Q: What does r2SCAN give for a near-interface V_P at the Al$_{2}$O$_{3}$/InP(001) interface, In-terminated (1.9 Å into the InP from interface 2, the lower cation-terminated (001) face of InP against Al2O3, at a site bonded to 4 In) (remark: one site in one model; one charge is only metastable; includes a wider rearrangement of the stack; the same calculation in HSE06 missed its lab check)?
A: The (0/-1) charge transition level above the VBM of InP is 1.69 eV and the (0/-3) charge transition level above the VBM of InP is 1.53 eV.